* initially clean amorphous InGaZnO4 with 1.7 O atoms per nm² each replaced by 2 Br, cell area 1.16 nm²: r2SCAN+rVV10 (remark: from a provisional projection; one patch of a glass that a learned potential made) mean ICOHP of the intact back bonds to O before the modification (surface Zn bonded to 1 Br of the added atoms) -1.87 eV, mean ICOHP of the intact back bonds to O after the modification (surface Zn bonded to 1 Br of the added atoms) -1.81 eV